First-principles data

compound	space group	case	functional	result
AlYN<sub>2</sub>	P3m1, #156	(11-20)-oriented surface, 3.5 Å thick film	DFT (PBEsol)	E<sub>vac</sub> − E<sub>VBM</sub> 3.77 eV
WMoSTe3	Cm	sheet, 1 layer	r²SCAN+rVV10	calculated E<sub>gap</sub> 1.22 eV
GaTlS<sub>2</sub>	P3m1, #156	2D slab, thickness 1 layer	PBE+D3(BJ)	cleavage energy 0.35 J m-2
CoCu3	Pm-3m	-	AM05	net spin moment 0.33 Bohr magnetons per atom